ωB97X-D3(BJ) predicts that the transition state of the gas-phase silylation Pt(CH3)2(cod) + SiHCl3 → Pt(SiCl3)(CH3)(cod) + CH4 (singlet path, step 1 of 2; cod: 1,5-cyclooctadiene) has a Pt-C bond length (bond that breaks during the reaction) of 2.07 Å, a Mayer bond order of the reaction's scissile Pt–C bond of 0.96, a H-Si bond length (bond that breaks during the reaction) of 1.54 Å, a Mayer bond order of the reaction's scissile H–Si bond of 0.76, a r_Pt–Si (bond formed during the reaction) of 2.75 Å and a bond order (Mayer) of the Pt–Si bond formed on going from reactants to products of 0.27.